Calculations on a free-standing (010) film of 6 cation layers cut from non-polar orthorhombic (Pbcn) Hf0.5Zr0.5O2 (indexed on a 4.9 × 5.7 × 5.2 Å cell, Hf and Zr in alternate planes, with 2 H2O taken up on each face per 26 Å² cell) with r2SCAN+rVV10 (remark: the same calculation in HSE06 missed its lab check; it may have no barrier to the lower form; sensitive to the arrangement of H; only metastable; the k-mesh can miss a band edge) yield an IE from the bulk valence band edge (higher-E_vac face) of 6.85 eV and an ionization energy from the bulk VBM at the surface with the lower vacuum level of 6.27 eV.